{"formula": "dissociation of adsorbed Si2H6 into 2 adsorbed SiH3 on Mo(110) at a F precoverage of 10.7 nm⁻²", "case": "simulation cell of 1.12 nm² in the surface plane", "xc": "harmonic transition-state theory on rev-vdW-DF2", "remark": "this method missed its lab check on clean surfaces' barriers; the layer rearranges into a higher form than its reference, and a lower one may exist; an adsorbed state may be short-lived; the layer has a lower arrangement that the search missed; only an estimate, as no saddle converged; further bonds break past the saddle", "log10 of the backward rate constant in s⁻¹ (300 °C, per site at unit coverages)": -16.8}